Computed values

rock salt AlN with B on 8.33% of the cation sites and Lu on 8.33% of the cation sites, stress-free, one quasi-random Al40B4Lu4N48 cell | r²SCAN (remark: not checked against measurements) | lattice constant a: 4.134 angstrom
(Mg, Ti)-codoped AlN in the rocksalt structure (8.33% and 8.33% of cation sites, respectively), zero stress, one Al₄₀Mg₄Ti₄N₄₈ special quasirandom structure (SQS) | LDA (remark: not checked against measurements) | lattice constant a: 4.050 angstrom
rutile phase of TiO₂, (110) film clamped to the lattice of WO2, space group Imma, the ideal rutile cell's axes a ≤ b | LDA (remark: not checked against measurements) | a: 4.729 angstrom | cell parameter along the b axis: 4.729 angstrom | lattice parameter c: 2.755 angstrom | formula-unit volume: 30.75 Å^3 | maximum deviation from 90° of the angles between lattice vectors: 3.2 deg
rutile TiO₂ supercell (8 formula units) containing 1 oxygen vacancy and 2 Al substituting for Ti, (110) film with in-plane lattice fixed to IrO₂, most favorable arrangement found, space group Cm, No. 8, a ≤ b in the ideal rutile frame | r2SCAN+rVV10 (remark: not checked against measurements) | a: 4.449 angstrom | cell parameter along the b axis: 4.449 angstrom | lattice parameter c: 3.161 angstrom | formula-unit volume: 31.28 Å^3 | maximum deviation from 90° of the angles between lattice vectors: 1.1 deg
wurtzite AlN co-doped with Ca (4.17% of cation sites) and Ge (4.17% of cation sites), zero stress, one Al₄₄Ca₂Ge₂N₄₈ special quasirandom structure (SQS) | LDA (remark: not checked against measurements) | lattice constant a: 3.115 angstrom | lattice constant c: 4.980 angstrom
Ba-substituted perovskite SrTiO₃ (1 Ba on Sr sites per 4 formula units), (111) film at -2% biaxial strain, space group Pm, pseudocubic axes a ≤ b ≤ c | PBEsol (remark: not checked against measurements; for one orientation of the dopants) | a: 3.880 angstrom | cell parameter along the b axis: 3.883 angstrom | lattice parameter c: 3.883 angstrom | formula-unit volume: 58.45 Å^3 | average cation–anion–cation bond angle between linked octahedra: 174.9 deg | maximum deviation from 90° of the angles between lattice vectors: 1.3 deg
wurtzite AlN with Mg on 37.5% of the cation sites and W on 12.5% of the cation sites, stress-free, one quasi-random Al24Mg18W6N48 cell | HSE06 (remark: not checked against measurements) | lattice constant a: 3.271 angstrom | lattice constant c: 5.009 angstrom
wurtzite AlN with Li on 4.17% of the cation sites and Ti on 8.33% of the cation sites, stress-free, one quasi-random Al42Ti4Li2N48 cell | PBEsol (remark: not checked against measurements) | lattice constant a: 3.137 angstrom | lattice constant c: 4.980 angstrom